Calculated properties

Calculations on Au3 Cu2 (No. 164) (under uniaxial strain of +2.4% in the [11-20] direction) with HSE06 yield a computed band gap of 0.00 eV.